Computed values

PBEsol on r2SCAN geometries predicts that vacancy-mediated migration of chromium in trigonal Ta2N (P-31m, No. 162) (on the Ta sublattice, in a pair with one Ta vacancy) has a magnetic moment of Cr (at the transition state) of 0 μB.
RPBE on r2SCAN geometries gives a chromium dopant on a cobalt site in cubic CoSi2 (Fm-3m, No. 225) a magnetic moment of Cr of 1.55 μB.
DFT (r2SCAN) gives a chromium dopant on an aluminum site in hexagonal V2AlC (P63/mmc, No. 194) a magnetic moment of Cr of 2.90 μB, a relaxation volume of 1.3 Å³, a shortest Cr-V distance of 2.74 Å and a shortest Cr-Al distance of 2.83 Å.
DFT (r2SCAN) gives vacancy-mediated migration of chromium in hexagonal Hf (P63/mmc, No. 194) (on the Hf sublattice, in a pair with one Hf vacancy) a magnetic moment of Cr (in the lowest state) of 3.64 μB, a relaxation volume (in the lowest state) of -13.5 Å³ and a shortest Cr-Hf distance (in the lowest state) of 3.04 Å.
optB86b-vdW on r2SCAN geometries gives Cr migration by the vacancy mechanism in TiB2 (P6/mmm) (on Ti's site, paired with a vacancy of Ti) a magnetic moment of Cr (at the transition state) of 0 μB.